compound  case  method  remark  result
bare Ti(0001)  reaction ZnEt2 → ZnEt* + Et* (dissociative adsorption), 1.19 nm² cell  transition-state theory on RPBE//r2SCAN+rVV10  r2SCAN+rVV10 missed its lab check on barriers; its electronic state is in doubt; may bind too weakly, as it quenches the slab's magnetism in r2SCAN+rVV10; r2SCAN+rVV10's magnetism here may be an artefact  log10 of the rate coefficient in s⁻¹ for crossing the barrier out of the adsorbed state at 100 °C 5.4; log10 of the rate coefficient in s⁻¹ for crossing the barrier out of the adsorbed state at 200 °C 7.2; log10 of the rate coefficient in s⁻¹ for crossing the barrier out of the adsorbed state at 300 °C 8.4; log10 of the rate coefficient in s⁻¹ for crossing the barrier out of the adsorbed state at 400 °C 9.3
hydroxylated (0001) surface of α-quartz SiO2 with 9.7 geminal Si-OH groups per nm²  etch step (*O)Si(OH)3 + H2O(g) + H2O(g) → *OH + H2O(g) + Si(OH)4(g) (H2O breaking the last Si-O back bond, with a second H2O as the proton's relay; once the site has reacted with 1 H2O), 1.44 nm² cell  transition-state theory on r2SCAN+rVV10  this method missed its lab check on barriers; a higher saddle may lie on the way; the products lie above the transition state  common logarithm of the rate coefficient in s⁻¹ for crossing the barrier from the adsorbed state at 25 °C -25.2; common logarithm of the rate coefficient in s⁻¹ for crossing the barrier from the adsorbed state at 250 °C -9.7; common logarithm of the rate coefficient in s⁻¹ for crossing the barrier from the adsorbed state at 600 °C -1.4
hydroxylated rutile SnO2(110) with 4.7 terminal OH and 4.7 bridging OH per nm²  reaction O-SnCl3* + H2O → O-SnCl2(OH)* + HCl (co-reactant's ligand exchange; following O-H* + SnCl4 → O-SnCl3* + HCl; the grafted Sn is bonded to one O and one OH of the surface), 1.29 nm² cell  transition-state theory on HSE06-D3(BJ)//r2SCAN+rVV10  r2SCAN+rVV10 missed its lab check on barriers; sensitive to the slab's thickness; the products lie above the transition state  log10 of the rate coefficient in s⁻¹ for crossing the barrier out of the adsorbed state at 300 °C 4.8; log10 of the rate coefficient in s⁻¹ for crossing the barrier out of the adsorbed state at 400 °C 6.0
otherwise clean Si(001)-(2×1) with rebonded SB step edges  reaction SiH2CH3* → SiH2* + CH3* (decomposition of an adsorbed fragment; the group's CH3 moves to a surface Si atom that is two bonds from its site, and its Si atom bonds to a surface Si atom that is bonded to its site) at two neighbouring rebonded atoms at a step's foot (Si-SiH2CH3 and Si-H), 4.73 nm² cell  transition-state theory on r2SCAN+rVV10  this method missed its lab check on barriers; a bare dimer is flat rather than buckled in some state; its electronic state is in doubt; the steps were kept buckled, though a level form with spins is lower in some methods  log10 of the rate constant in s⁻¹ at 400 °C 2.0; log10 of the rate constant in s⁻¹ at 600 °C 4.2; log10 of the rate constant in s⁻¹ at 800 °C 5.6; log10 of the rate constant in s⁻¹ at 1000 °C 6.6
bare Cu(111)  reaction WCl4* → WCl3* + Cl* (further dissociation; following WCl5 → WCl4* + Cl*; the grafted W is bonded to seven Cu of the surface), 0.88 nm² cell  transition-state theory on RPBE//r2SCAN+rVV10  not checked against measurements  log10 of the rate constant in s⁻¹ at 100 °C 11.6; log10 of the rate constant in s⁻¹ at 200 °C 12.0
otherwise H-covered 3C-SiC(001)-2×1  reaction PH2* → PH* + H* (decomposition of an adsorbed fragment; the group's H moves to a surface Si atom that is bonded to its site) at the two atoms of one dimer (Si-PH2 and bare Si), 1.52 nm² cell  transition-state theory on rev-vdW-DF2//r2SCAN+rVV10  r2SCAN+rVV10 missed its lab check on barriers; the reference surface relaxed to a lower form  log10 of the rate constant in s⁻¹ at 1100 °C 9.7; log10 of the rate constant in s⁻¹ at 1350 °C 10.3; log10 of the rate constant in s⁻¹ at 1600 °C 10.6
a-HfO2 with 6.7 OH/nm²  reaction O-AlMe2* + H2O → O-AlMe(OH)* + CH4 (co-reactant's ligand exchange; following O-H* + AlMe3 → O-AlMe2* + CH4; the grafted Al is bonded to one O and one OH of the surface), 1.19 nm² cell  transition-state theory on rev-vdW-DF2//r2SCAN+rVV10  r2SCAN+rVV10 missed its lab check on barriers; a higher saddle may lie on the way; one patch of a glass that a learned potential made; the barrier may be largely the molecule's release from another site  log10 of the rate coefficient in s⁻¹ for crossing the barrier out of the adsorbed state at 300 °C 6.0; log10 of the rate coefficient in s⁻¹ for crossing the barrier out of the adsorbed state at 400 °C 7.0
hydroxylated ZrO2(-111) of the monoclinic phase, with 4.5 bridging OH groups per nm²  reaction O-H* + HfCp(NMe2)3 → O-Hf(C5H5)(NMe2)2* + HNMe2 (first ligand exchange), 1.33 nm² cell  transition-state theory on r2SCAN+rVV10  this method missed its lab check on barriers  common logarithm of the rate coefficient in s⁻¹ for reaction from the adsorbed state at T = 100 °C 9.3; common logarithm of the rate coefficient in s⁻¹ for reaction from the adsorbed state at T = 200 °C 10.1; common logarithm of the rate coefficient in s⁻¹ for reaction from the adsorbed state at T = 300 °C 10.6; common logarithm of the rate coefficient in s⁻¹ for reaction from the adsorbed state at T = 400 °C 11.0